First-principles data

vdW-DF2 predicts that Ga(NEt2)3 adsorbed on bare Cu(111) (coverage 0.67 per nm², intact) has a shortest bond length between an Ga atom of the adsorbate and an Cu atom of the surface of 2.63 angstrom.